diamond cubic Si (Fd-3m), Au on Si's site next to interstitial vanadium (V, which isn't a vacancy), charge -1, spin 3/2, about C3v symmetry, nucleus: Si with 4 Si at 2.32 to 2.43 Å and 1 V at 2.49 Å, 2.49 Å from the atom with the most spin, mean of 3 alike by HSE06 (remark: sensitive to the k-mesh) → net unpaired spin inside the atomic Voronoi polyhedron 0.071 electrons, l = 0 projected spin population in the atom's PAW sphere -0.006 electrons, spin-up minus spin-down p occupation in the atom's PAW sphere -0.001 electrons, d contribution to the site's PAW-sphere spin magnetisation 0.014 electrons
SiH3Cl* dissociation into SiH2Cl* and H* on Si-terminated CoSi2(111) with 5.4 preadsorbed Co atoms per nm², simulation cell of 1.12 nm² in the surface plane by harmonic transition-state theory on rev-vdW-DF2 (remark: this method missed its lab check on clean surfaces' barriers; an adsorbed state may be short-lived; it may split as it lands; DFT didn't follow the whole path) → log10 of the rate constant of the forward reaction in s⁻¹ at 200 °C 12.8, log10 of the rate constant of the forward reaction in s⁻¹ at 300 °C 12.8, log10 of the rate constant of the forward reaction in s⁻¹ at 400 °C 12.8